DFT results

* Cr2MoCo5 (space group Cmmm): RPA@PBEsol (remark: doubtful: it includes the strain energy of another functional's geometry) formation energy per atom 0.15 eV/atom
* Nb4Co4SiGe3 (space group P-43m): MACE-MPA-0 (machine-learned potential) formation energy per atom -0.43 eV/atom
* orthorhombic CsC (space group Pnma, No. 62): r²SCAN+SOC (remark: doubtful: it includes the strain energy of another functional's geometry) formation energy per atom 0.12 eV/atom
* Ag5Au3Al6 (space group Amm2): SevenNet-0 (machine-learned potential) formation energy per atom -0.19 eV/atom
* tetragonal Mg3Rh2Cu (space group P4/mmm, No. 123): r²SCAN formation energy per atom -0.39 eV/atom
* cubic RbKNaCuF6 (space group F-43m, No. 216): r²SCAN formation energy per atom -2.61 eV/atom
* Sc5Co2 (space group C2/c): HSE (remark: doubtful: it includes the strain energy of another functional's geometry) formation energy per atom -0.09 eV/atom
* orthorhombic Zr5CN4 (space group Immm, No. 71): GAM (remark: doubtful: it includes the strain energy of another functional's geometry) formation energy per atom -0.92 eV/atom
* Pb2TiRuO6 (space group Pm): GGA-PBEsol (remark: doubtful: it includes the strain energy of another functional's geometry) formation energy per atom -1.58 eV/atom
* cubic W3Au (space group Fm-3m, No. 225): MACE-MPA-0 (machine-learned potential) formation energy per atom 0.55 eV/atom
* tetragonal MgSc5Zn4 (space group P4/mmm, No. 123): BEEF-vdW (remark: doubtful: it includes the strain energy of another functional's geometry) formation energy per atom -0.30 eV/atom
* orthorhombic BaCuAuP4 (space group Fdd2, No. 43): r²SCAN-L (remark: doubtful: it includes the strain energy of another functional's geometry) formation energy per atom -0.46 eV/atom
* MgZn3Cd2S2Se4 (space group Cm): r²SCAN formation energy per atom -0.94 eV/atom
* trigonal SrMgO2 (space group P3_121, No. 152): DFT-LDA formation energy per atom -2.95 eV/atom
* monoclinic Ti6C3SO (space group C2, No. 5): r²SCAN formation energy per atom -1.42 eV/atom
* hexagonal Fe6SiGe2 (space group P-62m, No. 189): HSE (remark: doubtful: it includes the strain energy of another functional's geometry) formation energy per atom 0.03 eV/atom
* tetragonal Hf3Mn2Pd (space group P4/mmm, No. 123): AM05 (remark: doubtful: it includes the strain energy of another functional's geometry) formation energy per atom -0.36 eV/atom
* hexagonal CaPtGe (space group P-62m, No. 189): HSE (remark: doubtful: it includes the strain energy of another functional's geometry) formation energy per atom -0.87 eV/atom
* triclinic SrAgAuSiTe3Se (space group P1, No. 1): SG4 formation energy per atom -0.48 eV/atom
* L10 VRh: MACE-MPA-0 (machine-learned potential) formation energy per atom -0.37 eV/atom
* tetragonal Fe5GaAl4 (space group P4/mmm, No. 123): HSE (remark: doubtful: it includes the strain energy of another functional's geometry) formation energy per atom 0.13 eV/atom
* monoclinic Al5P4As (space group Cm, No. 8): r²SCAN formation energy per atom -0.72 eV/atom
* monoclinic Rb2CaZn2Se2S2 (space group Cm, No. 8): DFT-LDA formation energy per atom -1.30 eV/atom
* tetragonal Ca3Mg4Sc (space group P4/mmm, No. 123): r²SCAN formation energy per atom -0.06 eV/atom